DFT results

According to DD-PBE0 on HSE06 geometries, a pair made of a Sc-on-Hf substitution and a Si-on-Hf substitution in baddeleyite-type HfO₂ (charge 0, spin 1/2, about C1 symmetry, nucleus: O with 1 Si at 1.73 Å and 1 Hf at 2.21 Å, with the most spin) (remark: a lower, rearranged state exists) has an isotropic hyperfine interaction with the oxygen-17 nucleus of -64.9 MHz, a ¹⁷O anisotropic HFCC A_aniso (A∥ = A_iso + 2A_aniso) of -83.9 MHz, a quadrupolar coupling constant χ of oxygen-17 of 8.35 MHz and a net unpaired spin inside the atomic Voronoi polyhedron of 0.514 electrons. According to HSE, Ga on Zr's site in monoclinic ZrO2 (space group P21/c) (charge +1, spin 1, about C1 symmetry, nucleus: O with 2 Zr at 2.06 to 2.11 Å and 1 O at 2.32 Å, 3.04 Å from the atom with the most spin) (remark: a lower, rearranged state exists) has an isotropic hyperfine interaction with the oxygen-17 nucleus of -22.6 MHz, a ¹⁷O anisotropic HFCC A_aniso (A∥ = A_iso + 2A_aniso) of -53.9 MHz, a quadrupolar coupling constant χ of oxygen-17 of -12.3 MHz, an asymmetry of the EFG tensor of 0.24, a net unpaired spin inside the atomic Voronoi polyhedron of 0.697 electrons and a PAW-sphere s spin population of the atom of 0.011 electrons. At the HSE level, N on O's site next to Zn on Al's site in alpha-Al2O3 (space group R-3c) (charge 0, spin 1, about C1 symmetry, nucleus: O with 3 Al at 1.83 to 1.93 Å and 1 Zn at 2.14 Å, 2.68 Å from the atom with the most spin) shows an isotropic hyperfine interaction with the oxygen-17 nucleus of -8.79 MHz, a ¹⁷O anisotropic HFCC A_aniso (A∥ = A_iso + 2A_aniso) of -6.20 MHz, a quadrupolar coupling constant χ of oxygen-17 of 2.15 MHz, an asymmetry of the EFG tensor of 0.66, a net unpaired spin inside the atomic Voronoi polyhedron of 0.070 electrons and a PAW-sphere s spin population of the atom of 0.003 electrons.